Simulation summary

When Pt₃Ag₂Cu [P-3m1, No. 164] is calculated with OFR2, the enthalpy of formation is -0.10 eV per atom.
We ran r2SCAN on BaSi₆N₈O [Imm2, No. 44] (-3.6% biaxial strain parallel to (001)) (remark: without LO-TO splitting) and found that its highest optical phonon frequency at Γ is 1250 1/cm.
When Na₂InScS₄ [P-3m1, No. 164] is calculated with PET-MAD-S 1.6 (machine-learned potential), the enthalpy of formation is -1.58 eV per atom.
We ran r2SCAN on Y2Cu2Zn [Immm] and found that its resistivity ρ at 300 K is 48.9 uOhm cm.
We ran MS-B86bl on V₂MoCu [P4/mmm, No. 123] and found that its density of states within about 0.2 eV of the Fermi energy is 1.013 states/eV per atom and its ⟨vF⟩ is 2.717 10⁵ m/s.
We ran PBEsol on stannite Cu₂ZnGeSe₄ [I-42m, No. 121] (+2% (001) biaxial strain, out-of-plane dimension fixed) and found that its strain energy Es is 7.646 meV per atom and its mean biaxial stress (tension positive) is 2.738 GPa.
We ran r2SCAN on HfSn₃O₈ [P-4m2, No. 115] (ε_[001] = -1%, uniaxial) (remark: without LO-TO splitting) and found that its highest optical phonon frequency at Γ is 756 1/cm.
We ran G0W0+BSE on MgBe2ZnS4 [P-42m] (+2% biaxial strain in the (001) plane, other dimensions held) and found that its BSE refractive index at 589 nm is 2.320.
We ran r2SCAN on CaRhNi [Imma] and found that its mean atomic volume is 16.2 Å^3/atom.
When Sc₂IrPd [P4/mmm, No. 123] is calculated with optB88-vdW, the mean atomic volume is 17.3 Å^3/atom.
We ran DSH on CsKS [R-3m, No. 166] (lattice fixed to that of CsRbS) and found that its theoretical lowest direct band-gap energy E_dir is 4.522 eV.
We ran HSE06 on Ti2Ru3P2 [R3m] and found that its theoretical band-gap energy is 1.10 eV.
When BaZnO₂ [Cmcm, No. 63] is calculated with PBEsol, the frequency of the lowest Γ-point optical mode (negative values denote imaginary frequencies) is 75.35 1/cm, the isotropic average of the lattice thermal conductivity tensor at 300 K is 4.133 W/(m K) and the direction-averaged lattice contribution to the thermal conductivity at 300 K with every element isotopically pure is 4.155 W/(m K).
We ran TASK on LiZrNO [Pmmn, No. 59] (remark: doubtful) and found that its electron effective mass m* is 0.77 m_0.
When MgSnBr₆ [R-3, No. 148] (-3% biaxial strain parallel to (0001)) is calculated with r2SCAN+D3(BJ), the static dielectric constant κ is 10.3.
We ran LDA on Ti₄CuAl₃ [P3m1, No. 156] and found that its theoretical band-gap energy is 0.00 eV.
We ran r2SCAN on Cd₄PbS₃Se₂ [Imm2, No. 44] and found that its reciprocal of the direction-averaged inverse hole effective mass is 2.278 m_0.
When Sc₂CrAuC [P4/mmm, No. 123] (P = 4 GPa) is calculated with r2SCAN+rVV10, the density of states within about 0.2 eV of the Fermi energy is 0.390 states/eV per atom, the spin polarization near EF is 28.36 % and the highest spin moment of any atom is 2.285 μB.
When W₂N [P6₃/mmc, No. 194] (+0.8% biaxial strain parallel to (0001)) is calculated with HSE06, the mean atomic volume is 12.1 Å^3/atom.
When CaWSe4 [I41/a] is calculated with PBEsol (remark: without LO-TO splitting), the highest optical phonon frequency at Γ is 309 1/cm.
We ran PBEsol on CuF3 [R-3c] (+1.2% biaxial strain in the (10-10) plane) and found that its frequency of the lowest Γ-point optical mode (negative values denote imaginary frequencies) is 80.50 1/cm.
When TaAu₃ [P-6m2, No. 187] is calculated with r2SCAN, the mean atomic volume is 17.6 Å^3/atom.
When Zr₂PdSb₃ [P-4m2, No. 115] (+3% biaxial strain parallel to (001)) is calculated with HSE06 (remark: without LO-TO splitting), the highest optical phonon frequency at Γ is 186 1/cm.
When TaPd₂Al [P4/mmm, No. 123] is calculated with HISS+SOC, the density of states within about 0.2 eV of the Fermi energy is 0.465 states/eV per atom and the ⟨vF⟩ is 6.460 10⁵ m/s.
We ran HISS+SOC on In5GaAs2Sb4 [Cm] (remark: doubtful: the gap is so narrow that the bands may be inverted) and found that its electron effective mass m* is 0.03 m_0.
When ordered Zn₀.₂₅Cd₀.₇₅Te [R3m, No. 160] is calculated with r2SCAN+rVV10, the theoretical lowest direct band-gap energy E_dir is 1.105 eV.
We ran r2SCAN on Ca2SeTe [P-6m2] and found that its enthalpy of formation is -1.93 eV per atom.
When WNi₄ [R-3m, No. 166] (lattice fixed to that of WPd₄) is calculated with PBEsol (remark: without LO-TO splitting), the highest optical phonon frequency at Γ is 134 1/cm.
When WTiSn₂S₈ [C2/m, No. 12] is calculated with PET-MAD-S 1.6 (machine-learned potential), the enthalpy of formation is -0.78 eV per atom.
When BaSrLaRuO₆ [R3, No. 146] is calculated with r2SCAN (remark: not the ground state), the frequency of the lowest Γ-point optical mode (negative values denote imaginary frequencies) is 81.42 1/cm.
When Cu [Fm-3m, No. 225] (ε_[001] = +2%, uniaxial) is calculated with r2SCAN, the resistivity ρ at 300 K is 1.7 uOhm cm. When unstrained Cu (Fm-3m) is measured, the resistivity is 1.67 μΩ cm (293 K, bulk).
We ran HISS on Ba2Au [Amm2] and found that its density of states within about 0.2 eV of the Fermi energy is 0.716 states/eV per atom and its ⟨vF⟩ is 4.240 10⁵ m/s.